Calculated properties

## Si (silicon), (Se_Si–Ni_i) defect complex, charge +1, spin 1/2, about Cs symmetry, nucleus: Si with 3 Si at 2.33 to 2.34 Å and 1 Se at 2.49 Å, with the most spin
r²SCAN on HSE06 geometries results
remark: probably depends on the cell's size; the isotropic part lacks core polarization
A_iso(²⁹Si): -42.0 MHz
anisotropic ²⁹Si hyperfine constant b (A∥ = a + 2b): -15.7 MHz

## 4H-SiC (P63mc), C on Si's site next to vanadium (V, which isn't a vacancy) on Si's site, 4H polytype, charge -1, spin 1, on the quasi-cubic site of Si and the quasi-cubic site of Si, about C1 symmetry, nucleus: Si with 4 C at 1.88 to 1.92 Å, 3.03 Å from the atom with the most spin
DFT-HSE06 results
remark: the isotropic part lacks core polarization
A_iso(²⁹Si): -15.1 MHz
anisotropic ²⁹Si hyperfine constant b (A∥ = a + 2b): -0.77 MHz